r2SCAN, harmonic predicts that tetragonal Bi2ClLaO4 (space group P4/mmm) has a softest optical mode frequency at the Γ point (r2SCAN, negative for an unstable mode) of 52 1/cm, a r2SCAN frequency of the highest-lying Γ phonon before the LO-TO correction of 517 1/cm, a lowest wavenumber of the cell-doubling phonons calculated with r2SCAN (negative if imaginary) of 15 1/cm, a wavenumber of the largest imaginary mode at the r²SCAN level (written as negative, 0 if absent) of 0 1/cm, a max. phonon freq. (r2SCAN) of 551 1/cm and a ⟨ω_ph⟩ (r2SCAN) of 242 1/cm.
r2SCAN, harmonic gives cubic Al2La3Pd6 (space group Im-3m) a softest optical mode frequency at the Γ point (r2SCAN, negative for an unstable mode) of -29 1/cm, a r2SCAN frequency of the highest-lying Γ phonon before the LO-TO correction of 286 1/cm, a lowest wavenumber of the cell-doubling phonons calculated with r2SCAN (negative if imaginary) of 35 1/cm, a wavenumber of the largest imaginary mode at the r²SCAN level (written as negative, 0 if absent) of -29 1/cm and a max. phonon freq. (r2SCAN) of 286 1/cm.
r2SCAN+rVV10, harmonic gives hexagonal K6PbSe4 (space group P63mc) a softest optical mode frequency at the Γ point (r2SCAN, negative for an unstable mode) of 35 1/cm, a r2SCAN frequency of the highest-lying Γ phonon before the LO-TO correction of 165 1/cm, a lowest wavenumber of the cell-doubling phonons calculated with r2SCAN (negative if imaginary) of 17 1/cm, a wavenumber of the largest imaginary mode at the r²SCAN level (written as negative, 0 if absent) of 0 1/cm, a max. phonon freq. (r2SCAN) of 188 1/cm and a ⟨ω_ph⟩ (r2SCAN) of 96 1/cm.
r2SCAN, harmonic gives Cu3Ga3SnSe8 (space group P-4) a softest optical mode frequency at the Γ point (r2SCAN, negative for an unstable mode) of 56 1/cm, a r2SCAN frequency of the highest-lying Γ phonon before the LO-TO correction of 251 1/cm, a lowest wavenumber of the cell-doubling phonons calculated with r2SCAN (negative if imaginary) of 33 1/cm, a wavenumber of the largest imaginary mode at the r²SCAN level (written as negative, 0 if absent) of 0 1/cm, a max. phonon freq. (r2SCAN) of 258 1/cm and a ⟨ω_ph⟩ (r2SCAN) of 151 1/cm.
r2SCAN, harmonic predicts that pyrite-type Se2Zn (element: Zn) has a softest optical mode frequency at the Γ point (r2SCAN, negative for an unstable mode) of 58 1/cm, a r2SCAN frequency of the highest-lying Γ phonon before the LO-TO correction of 274 1/cm, a lowest wavenumber of the cell-doubling phonons calculated with r2SCAN (negative if imaginary) of 53 1/cm, a wavenumber of the largest imaginary mode at the r²SCAN level (written as negative, 0 if absent) of 0 1/cm, a max. phonon freq. (r2SCAN) of 274 1/cm and a ⟨ω_ph⟩ (r2SCAN) of 134 1/cm.
r2SCAN, harmonic predicts that orthorhombic CoMnP2 (space group Pmc21) has a softest optical mode frequency at the Γ point (r2SCAN, negative for an unstable mode) of 158 1/cm, a r2SCAN frequency of the highest-lying Γ phonon before the LO-TO correction of 421 1/cm, a lowest wavenumber of the cell-doubling phonons calculated with r2SCAN (negative if imaginary) of 118 1/cm, a wavenumber of the largest imaginary mode at the r²SCAN level (written as negative, 0 if absent) of 0 1/cm, a max. phonon freq. (r2SCAN) of 444 1/cm and a ⟨ω_ph⟩ (r2SCAN) of 278 1/cm.
r2SCAN, harmonic gives orthorhombic ordered W0.5Mo0.5 (space group Cmmm) a softest optical mode frequency at the Γ point (r2SCAN, negative for an unstable mode) of 139 1/cm, a r2SCAN frequency of the highest-lying Γ phonon before the LO-TO correction of 252 1/cm, a lowest wavenumber of the cell-doubling phonons calculated with r2SCAN (negative if imaginary) of 93 1/cm, a wavenumber of the largest imaginary mode at the r²SCAN level (written as negative, 0 if absent) of 0 1/cm, a max. phonon freq. (r2SCAN) of 270 1/cm and a ⟨ω_ph⟩ (r2SCAN) of 181 1/cm.
r2SCAN+rVV10, harmonic predicts that rhombohedral SbSe3Sn (space group R3m) has a softest optical mode frequency at the Γ point (r2SCAN, negative for an unstable mode) of 48 1/cm, a r2SCAN frequency of the highest-lying Γ phonon before the LO-TO correction of 211 1/cm, a lowest wavenumber of the cell-doubling phonons calculated with r2SCAN (negative if imaginary) of 18 1/cm, a max. phonon freq. (r2SCAN) of 211 1/cm, a ⟨ω_ph⟩ (r2SCAN) of 106 1/cm and a ratio of upper to lower edge energy of the lowest-energy phonon gap with the r2SCAN meta-GGA (taken as 1 if gapless) of 1.07.